{"compound": "scandium sulfide (ScS2)", "space_group": "P2/c", "method": "r2SCAN meta-GGA", "calculated energy gap [eV]": 0.9}
{"compound": "NbGe5", "space_group": "P21/c", "method": "r2SCAN meta-GGA", "crystallographic density D_x [g/cm³]": 6.33, "decomposition energy (negative if stable) [meV/atom]": 79, "energy of cohesion [eV atom⁻¹]": 4.39, "DOS(E_F) [per eV per atom]": 0.14}
{"compound": "copper vanadium oxide (CuV8O20)", "space_group": "C2", "system": "(001) surface", "method": "r2SCAN meta-GGA", "electron work function [eV]": 7.2}
{"compound": "MgZnScAlS5", "space_group": "P3m1", "method": "optB86b-vdW", "formation energy [eV atom⁻¹]": -1.4}
{"compound": "aluminum silicide (Al2Si)", "space_group": "P2_1/m", "method": "r2SCAN meta-GGA", "crystallographic density D_x [g/cm³]": 2.56, "decomposition energy (negative if stable) [meV/atom]": 41, "energy of cohesion [eV atom⁻¹]": 3.91, "DOS(E_F) [per eV per atom]": 0.23}
{"compound": "Zn3ZrS5", "space_group": "Pmma", "method": "r2SCAN+rVV10", "magnetic moment [μB per atom]": 0.0}
{"compound": "LiGaSiSe4", "space_group": "I-4", "system": "(301) surface", "method": "r2SCAN meta-GGA", "specific surface energy [J/m2]": 0.5}
{"compound": "AlSi2C2N", "space_group": "P6_3mc", "system": "(21-30) surface", "method": "r2SCAN meta-GGA", "specific surface energy [J/m2]": 2.8}
{"compound": "Mn2Re4O16(O2)·12H2O", "space_group": "P-1", "method": "r2SCAN+rVV10", "elastic shear modulus [GPa]": 8, "modulus of elasticity in tension [GPa]": 21}
{"compound": "perovskite yttrium orthochromite", "method": "r2SCAN+U", "incompressibility [GPa]": 207, "expt.": "bulk modulus 208.4 GPa"}
{"compound": "Sr4CoN3", "space_group": "P21/c", "method": "r2SCAN meta-GGA", "atomic volume [Å³ per atom]": 21}
{"compound": "ScTa2Os4IrB2", "space_group": "P4/mbm", "method": "r2SCAN meta-GGA", "magnetic moment [μB per atom]": 0.0}
{"compound": "FeTeSe", "space_group": "Pmn21", "method": "r2SCAN meta-GGA", "atomic volume [Å³ per atom]": 22}
{"compound": "manganese iron silicide (MnFeSi5)", "space_group": "Cmmm", "method": "r2SCAN meta-GGA", "largest site-resolved magnetic moment [μB]": 0.71, "magnetisation μ_0M [T]": 0.00, "absolute spin polarisation at the Fermi level [%]": 0.00, "lowest energy among non-FM spin configurations, referenced to FM [meV per magnetic atom]": -7}
{"compound": "cobalt tungsten nitride (Co3WN5)", "space_group": "P31m", "method": "r2SCAN meta-GGA", "crystallographic density D_x [g/cm³]": 8.11, "decomposition energy (negative if stable) [meV/atom]": 269, "energy of cohesion [eV atom⁻¹]": 5.01, "DOS(E_F) [per eV per atom]": 0.42}
{"compound": "LiSc2Cr3O6(CO3)2", "space_group": "R-3", "method": "r2SCAN meta-GGA", "atomic volume [Å³ per atom]": 10}
{"compound": "calcium copper cobalt nitride (Ca2CuCoN2)", "space_group": "Pmmm", "method": "r2SCAN meta-GGA", "formation energy [eV atom⁻¹]": -0.7}
{"compound": "BiGa3O6", "space_group": "Pna21", "method": "r2SCAN+rVV10", "magnetic moment [μB per atom]": 0.0}
{"compound": "magnesium manganese hydride (Mg3Mn2H16)", "space_group": "P-4", "method": "r2SCAN meta-GGA", "atomic volume [Å³ per atom]": 7}
{"compound": "AgInO(AsO4)", "space_group": "C2/m", "method": "r2SCAN+rVV10", "magnetic moment [μB per atom]": 0.0}
{"compound": "KBaZnFeO4", "space_group": "P-1", "method": "r2SCAN meta-GGA", "magnetic moment [μB per atom]": 0.0}
{"compound": "La-Pd-Ag-Bi compound La2PdAg2Bi4", "space_group": "Cmcm", "method": "r2SCAN+rVV10", "magnetic moment [μB per atom]": 0.0}
{"compound": "Fe-Ru-Al compound FeRuAl2", "space_group": "P4/mmm", "method": "r2SCAN meta-GGA", "atomic volume [Å³ per atom]": 13}
{"compound": "AgTiIO6", "space_group": "P312", "method": "HSE06 hybrid DFT", "calculated energy gap [eV]": 1.5}
{"compound": "Li-Fe-Pd-Al compound LiFe3Pd4Al8", "space_group": "R-3m", "method": "r2SCAN meta-GGA", "magnetic moment [μB per atom]": 0.0}
{"compound": "Magnéli phase Ti6O11", "space_group": "P-1", "method": "r2SCAN+U", "incompressibility [GPa]": 192}
{"compound": "Ir2AsO5", "space_group": "P-1", "method": "r2SCAN+rVV10", "formation energy [eV atom⁻¹]": -0.9}
{"compound": "NaLiTi3(CN2)3N2", "space_group": "Cm", "method": "r2SCAN meta-GGA", "largest site-resolved magnetic moment [μB]": 0.46, "magnetisation μ_0M [T]": 0.13, "absolute spin polarisation at the Fermi level [%]": 100, "lowest energy among non-FM spin configurations, referenced to FM [meV per magnetic atom]": 6}
{"compound": "CuPI5", "space_group": "P-1", "method": "r2SCAN+rVV10", "crystallographic density D_x [g/cm³]": 4.75, "decomposition energy (negative if stable) [meV/atom]": 32, "energy of cohesion [eV atom⁻¹]": 2.22, "DOS(E_F) [per eV per atom]": 0.58}
{"compound": "calcium yttrium oxide (Ca2Y2O5)", "space_group": "Cmcm", "method": "r2SCAN meta-GGA", "formation energy [eV atom⁻¹]": -3.5}
{"compound": "copper gold selenide (CuAuSe2)", "space_group": "C2/m", "method": "r2SCAN+rVV10", "magnetic moment [μB per atom]": 0.0}
{"compound": "MgVBe2", "space_group": "P3m1", "method": "r2SCAN meta-GGA", "atomic volume [Å³ per atom]": 13}